When TaO (tantalum monoxide) (space group P4/nmm, tetragonal) is calculated with r2SCAN, the density is 14.24 g/cm³, the mean distance to the nearest neighbour is 2.192 Å, the lattice constant a is 2.856 Å, the lattice constant c is 5.632 Å and the mean distance from the Ta site to its 6 nearest neighbours is 2.338 Å.

When Al2Ga3Sb2As3 (space group Cm) is calculated with r2SCAN, the density is 4.829 g/cm³, the mean distance to the nearest neighbour is 2.495 Å, the lattice constant a is 13.75 Å, the lattice constant b is 4.148 Å, the lattice constant c is 10.14 Å and the β of the conventional cell is 119.6 °.

We ran r2SCAN on Li2BiAsO6 (space group C2, monoclinic) and found that its density is 5.787 g/cm³, its mean distance to the nearest neighbour is 1.891 Å, its lattice constant a is 5.249 Å, its lattice constant b is 8.955 Å, its lattice constant c is 5.270 Å and its β of the conventional cell is 114.2 °.

We ran r2SCAN on Ge (germanium) (space group Cmcm, orthorhombic) and found that its density is 5.284 g/cm³, its mean distance to the nearest neighbour is 2.452 Å and its mean distance from Ge to its 4 nearest neighbours is 2.457 Å. Measurements on Ge (diamond, Fd-3m) find a density of 5.32 g/cm³ (298 K).

We ran r2SCAN on RbTaSe2 (space group P-6m2, hexagonal) and found that its density is 7.410 g/cm³, its mean distance to the nearest neighbour is 2.808 Å, its lattice constant a is 3.623 Å, its lattice constant c is 8.365 Å and its mean distance from the Rb site to its 6 nearest neighbours is 3.318 Å.

We ran r2SCAN on ZrRuIr6 (space group P4/mmm, tetragonal) and found that its density is 18.84 g/cm³, its mean distance to the nearest neighbour is 2.692 Å, its lattice constant a is 5.527 Å, its lattice constant c is 3.882 Å and its mean distance from the Zr site to its 12 nearest neighbours is 2.798 Å.

When Mg2LaYZn4In2 (space group C222, orthorhombic) is calculated with r2SCAN, the density is 5.890 g/cm³, the mean distance to the nearest neighbour is 2.710 Å, the lattice constant a is 6.145 Å, the lattice constant b is 11.51 Å, the lattice constant c is 6.120 Å and the mean distance from La to its 16 nearest neighbours is 3.449 Å.

We ran r2SCAN on Mo2Si (space group I4/mmm, tetragonal) and found that its density is 8.447 g/cm³, its mean distance to the nearest neighbour is 2.658 Å, its lattice constant a is 3.158 Å, its lattice constant c is 8.671 Å and its mean distance from the Si site to its 14 nearest neighbours is 2.836 Å.

We ran r2SCAN on CsCl-type ruthenium aluminide (+0.75% (110) biaxial strain) and found that its density is 7.943 g/cm³, its mean distance to the nearest neighbour is 2.580 Å, its shortest distance from Ru to its first shell of neighbours is 2.580 Å, its longest distance from Ru to its first shell of neighbours is 2.602 Å and its strain normal to the (110) plane is -0.523 %. When unstrained RuAl (CsCl type (B2), Pm-3m) is measured, the density is 7.87 g/cm³ (theoretical density).

We ran r2SCAN on AgAu2Cu9 (space group P-3m1) and found that its density is 11.44 g/cm³, its mean distance to the nearest neighbour is 2.622 Å, its lattice constant a is 5.284 Å, its lattice constant c is 6.448 Å and its mean distance from the Ag site to its 12 nearest neighbours is 2.642 Å.

We ran r2SCAN on Au (gold) (under uniaxial strain of -3% in the [001] direction) (remark: doubtful: the k-mesh, or the interpolation on it, may be too coarse) and found that its density is 18.67 g/cm³ and its mean transverse strain is 1.515 %. In the lab, unstrained Au (Fm-3m) shows a density of 19.32 g/cm³ (cast).

We ran HSE06 on Al2PAs (space group P3m1, trigonal) and found that its density is 3.058 g/cm³, its mean distance to the nearest neighbour is 2.400 Å, its lattice constant a is 3.937 Å, its lattice constant c is 19.40 Å and its mean distance from the Al site to its 4 nearest neighbours is 2.416 Å.

When Fe5S4 (space group I4/m) is calculated with r2SCAN, the density is 4.926 g/cm³, the mean distance to the nearest neighbour is 2.401 Å, the lattice constant a is 8.947 Å, the lattice constant c is 3.432 Å and the mean distance from Fe to its 5 nearest neighbours is 2.458 Å.

When Mg3Y6CuNi2 (space group Cmmm, orthorhombic) is calculated with r2SCAN, the density is 4.566 g/cm³, the mean distance to the nearest neighbour is 3.040 Å, the lattice constant a is 4.880 Å, the lattice constant b is 14.60 Å, the lattice constant c is 8.035 Å and the mean distance from Cu to its 8 nearest neighbours is 2.950 Å.

When Na2LiLu3S6 (space group C2/m) is calculated with r2SCAN, the density is 5.089 g/cm³, the mean distance to the nearest neighbour is 2.713 Å, the lattice constant a is 6.700 Å, the lattice constant b is 11.60 Å, the lattice constant c is 6.839 Å and the β of the conventional cell is 109.0 °.

When Ge2Bi2O5 (space group P-3m1, trigonal) is calculated with r2SCAN+rVV10, the density is 7.878 g/cm³, the mean distance to the nearest neighbour is 2.325 Å, the lattice constant a is 3.524 Å, the lattice constant c is 12.60 Å and the mean distance from the O site to its first shell of neighbours is 2.412 Å.

When Nb2TiSiC4 (space group P3m1, trigonal) is calculated with r2SCAN, the density is 4.956 g/cm³, the mean distance to the nearest neighbour is 1.994 Å, the lattice constant a is 3.291 Å, the lattice constant c is 11.07 Å and the mean distance from the Nb site to its 4 nearest neighbours is 2.067 Å.

We ran r2SCAN on WFe2 (space group Fd-3m, cubic) (remark: doubtful) and found that its density is 12.77 g/cm³.

When CsRbNaP (space group P63mc, hexagonal) is calculated with r2SCAN, the density is 3.094 g/cm³, the mean distance to the nearest neighbour is 3.319 Å, the lattice constant a is 5.285 Å, the lattice constant c is 12.08 Å, the mean distance from Rb to its 11 nearest neighbours is 3.693 Å and the mean distance from Cs to its 11 nearest neighbours is 3.738 Å.

When CrCo3 (space group Pm-3m, cubic) is calculated with r2SCAN, the density is 9.314 g/cm³, the mean distance to the nearest neighbour is 2.434 Å, the lattice constant a is 3.442 Å and the mean distance from the Co site to its 12 nearest neighbours is 2.434 Å.

When Cd3Zn2Al (space group Cmmm) is calculated with r2SCAN, the density is 7.104 g/cm³, the lattice constant a is 5.427 Å, the lattice constant b is 15.59 Å, the lattice constant c is 2.735 Å and the mean distance from the Cd site to its first shell of neighbours is 3.041 Å.

When CrRh2 (space group Cmcm, orthorhombic) is calculated with r2SCAN, the density is 11.04 g/cm³, the mean distance to the nearest neighbour is 2.605 Å, the lattice constant a is 2.670 Å, the lattice constant b is 13.74 Å, the lattice constant c is 4.226 Å and the mean distance from the Cr site to its 12 nearest neighbours is 2.633 Å.

When Zr2S3Se (space group Pm, monoclinic) is calculated with r2SCAN+rVV10, the density is 4.193 g/cm³, the mean distance to the nearest neighbour is 2.582 Å, the lattice constant a is 5.968 Å, the lattice constant b is 3.702 Å, the lattice constant c is 6.410 Å and the β of the conventional cell is 90.10 °.

We ran PBEsol on Dy2ScInO (space group P4/mmm) (remark: doubtful) and found that its density is 8.328 g/cm³, its lattice constant a is 4.738 Å, its lattice constant c is 4.447 Å and its mean distance from the Dy site to its 2 nearest neighbours is 2.369 Å.